IrAgCa₂O₆ (space group P1) | HSE06 hybrid DFT | computed band gap: 1.39 eV
AgCuF3 (space group C2/c) | HSE06 hybrid DFT | computed band gap: 3.86 eV
VPd2Cu (space group I4/mmm) | r2SCAN meta-GGA | computed band gap: 0.00 eV
YbBiGeO5 (space group Pbca) | r2SCAN meta-GGA | computed band gap: 1.02 eV